DFT results

1. Zn6S3Se2Te in P3m1, Cu substituting for Zn (site 4 of 6), 1 in 18: r2SCAN unit-cell edge length a 3.938 Å, length of lattice vector c 19.54 Å, average of the 4 shortest interatomic distances from the doping site 2.370 Å, ΔV/V (per-atom volumes) -0.720 %
2. cubic Ge16RuSi15 in I-43m, No. 217: r2SCAN unit-cell edge length a 11.08 Å
3. trigonal In2N6Sc3Y in P-3m1, No. 164, Pb substitutional on In, substituted fraction x = 1/8: r2SCAN unit-cell edge length a 3.290 Å, length of lattice vector c 15.88 Å, average of the 6 shortest interatomic distances from the doping site 2.353 Å, ΔV/V (per-atom volumes) 0.655 %
4. orthorhombic S3Sc2 in Fddd, No. 70, vanadium substitutional on Sc (site 1 of 2), substituted fraction x = 1/16: HSE06 unit-cell edge length a 7.405 Å, cell length b 10.40 Å, length of lattice vector c 21.97 Å, average of the 6 shortest interatomic distances from the doping site 2.485 Å, ΔV/V (per-atom volumes) -0.880 %
5. tetragonal Br2Cl4Cs2Sn in I4/mmm, No. 139: HSE06 unit-cell edge length a 7.727 Å, length of lattice vector c 10.65 Å, mass density 3.583 g/cm³, average distance from each atom to its closest neighbor 2.792 Å, shortest nearest-neighbor distance 2.455 Å
6. WPt2 in Immm, Na substituting for W, 1 in 9: r2SCAN unit-cell edge length a 2.766 Å, cell length b 3.953 Å, length of lattice vector c 8.357 Å, average of the 12 shortest interatomic distances from the doping site 2.808 Å, ΔV/V (per-atom volumes) 0.420 %
7. rhombohedral AlNb2V3 in R-3m, No. 166: r2SCAN unit-cell edge length a 4.907 Å, length of lattice vector c 13.13 Å
8. rhombohedral AgGaTe2 in R3m, No. 160: r2SCAN unit-cell edge length a 4.477 Å, length of lattice vector c 21.66 Å, mass density 5.735 g/cm³, average distance from each atom to its closest neighbor 2.646 Å, shortest nearest-neighbor distance 2.542 Å [measured: AgGaTe2 (chalcopyrite, I-42d): density 5.96 g/cm³]
9. pyrochlore O7Pt2Tl2, Ge substitutional on Tl, substituted fraction x = 1/8: r2SCAN unit-cell edge length a 10.18 Å, average of the 8 shortest interatomic distances from the doping site 2.304 Å, ΔV/V (per-atom volumes) -0.248 %
10. Mg2Ru2Sn, slab cut parallel to the (100) plane, ca. 10 Å thick, in the ordered crystal's own setting: PBEsol unit-cell edge length a 4.156 Å, cell length b 6.576 Å, average distance from each atom to its closest neighbor 2.562 Å, vertical distance between the top and bottom atoms 8.477 Å
11. orthorhombic MoO8TiV2 in Cmm2, No. 35: r2SCAN unit-cell edge length a 6.495 Å, cell length b 6.557 Å, length of lattice vector c 5.839 Å
12. cubic AsMn2 in F-43m, No. 216: PBEsol (remark: doubtful) unit-cell edge length a 5.461 Å, mass density 7.538 g/cm³, average distance from each atom to its closest neighbor 2.365 Å, shortest nearest-neighbor distance 2.365 Å
13. orthorhombic Pt5Rh6Ta in Cmmm, No. 65: r2SCAN unit-cell edge length a 3.894 Å, cell length b 11.64 Å, length of lattice vector c 7.737 Å, mass density 16.79 g/cm³, average distance from each atom to its closest neighbor 2.702 Å, shortest nearest-neighbor distance 2.672 Å
14. monoclinic As2Au3CsRb2 in C2/m, No. 12: PBEsol unit-cell edge length a 10.91 Å, cell length b 6.320 Å, length of lattice vector c 7.826 Å, mass density 7.253 g/cm³, average distance from each atom to its closest neighbor 2.915 Å, average distance from As to its 3 nearest neighbors 2.506 Å
15. monoclinic ordered In0.5Ga0.5N in Cm, No. 8: r2SCAN unit-cell edge length a 22.48 Å, cell length b 3.349 Å, length of lattice vector c 5.877 Å
16. MgLaCuGa in F-43m: r2SCAN unit-cell edge length a 6.997 Å